Simulation summary

Formula, Symmetry, System, Theory, Result
orthorhombic Pt1 Si2 Zr1(100) surface, Pmn2_1, 4.1 Å film, DFT-PBEsol, average distance from each atom to its closest neighbor 2.499 angstrom; slab thickness between the outermost nuclei 2.285 angstrom; shortest interatomic distance d_min 2.416 angstrom
tetragonal C1 Hf1 N1 Ti1(110) surface, P4/mmm, 8.9 Å film, DFT-PBE, average distance from each atom to its closest neighbor 2.142 angstrom; slab thickness between the outermost nuclei 6.742 angstrom; shortest interatomic distance d_min 2.031 angstrom
orthorhombic Ge1 Pt2 Si1(100) surface, Pmn2_1, 3.6 Å film, DFT-PBEsol, average distance from each atom to its closest neighbor 2.438 angstrom; slab thickness between the outermost nuclei 2.986 angstrom; shortest interatomic distance d_min 2.401 angstrom
orthorhombic diantimony triselenide, Pnma, "isolated sheet, 2 layers", PBE+D3(BJ), average distance from each atom to its closest neighbor 2.676 angstrom; distance between the outermost atomic planes 11.22 angstrom; mean interlayer d-spacing 5.960 angstrom